First-principles data

G0W0@r2SCAN, before the exciton predicts that TiW2O8 in C2/c has a calculated QP gap Eg (G₀W₀, no e–h interaction) of 4.15 eV.